{"compound": "Si: silicon with 3 Ag and 1 H added, structure 601cf1", "method": "PBEsol", "net change in energy since the start [eV]": -1.61}